| Formula | Space group | Case | Functional | Remark | Result |
|---|---|---|---|---|---|
| TaRhCo | #194 | +1.5% (0001) biaxial strain | MGGAC | - | electronic density of states near the Fermi level (within about 0.2 eV) 0.975 states/eV per atom |
| PdSbAs | Pmn21 | - | HSE12 | - | electronic density of states near the Fermi level (within about 0.2 eV) 0.273 states/eV per atom |
| PdMn8 | I4/mmm | on the lattice of PdNi8 | DFT (PBEsol) | - | electronic density of states near the Fermi level (within about 0.2 eV) 1.276 states/eV per atom |
| Ba2CaAl | #123 | - | HSE06 hybrid DFT | - | electronic density of states near the Fermi level (within about 0.2 eV) 0.634 states/eV per atom; Fermi velocity averaged over the Fermi surface 3.803 10⁵ m/s |
| NbO | #221 | ε_[111] = -0.5%, uniaxial | MS2 | - | electronic density of states near the Fermi level (within about 0.2 eV) 0.355 states/eV per atom; energy difference ΔE with respect to the unstrained lattice 0.348 meV atom⁻¹; tension-positive uniaxial stress -1.527 GPa |
| CaCu | #63 | in the unit cell of SrCu | WC | - | electronic density of states near the Fermi level (within about 0.2 eV) 0.564 states/eV per atom; Fermi velocity averaged over the Fermi surface 5.405 10⁵ m/s |
| ZrCr2SiC4 | #156 | in the unit cell of TiCr2SiC4 | DFT (PBEsol) | doubtful: the average over energy may be far from the value at the Fermi level itself, and can even change the other way | electronic density of states near the Fermi level (within about 0.2 eV) 0.497 states/eV per atom |
| TaNb2Mo3 | #65 | - | HSEsol | - | electronic density of states near the Fermi level (within about 0.2 eV) 0.541 states/eV per atom |